At the optB88-vdW level, a vanadium substitutional on niobium in WNbS4 (#187) (on 1 of 4 sublattice sites) shows a mean density of states in a window of roughly ±0.4 eV centred on EF of 0.361 states/eV per atom, a spin polarization around the Fermi energy of -5.05 %, a total spin magnetic moment of the cell of 1.188 μ_B and a highest spin magnetic moment among all atomic sites of 0.535 μ_B.